First-principles data

An O atom (bonded to 3 In and 1 Zn; 3.01 Å from the defect) at an O vacancy holding two H (charge +2; as one H on metal and a hydroxyl; the missing O was bonded to 2 In, 1 Ga and 1 Zn; nearest metals Ga at 1.7 Å, Zn at 2.2 Å, In at 2.3 Å, In at 2.3 Å and In at 3.7 Å) in amorphous InGaZnO4 quenched at 270 K/ps was studied in LAK on r²SCAN geometries (remark: such values missed their lab check; a learned potential made the glass), where its ¹⁷O quadrupole coupling constant (C_Q) equals 3.39 MHz.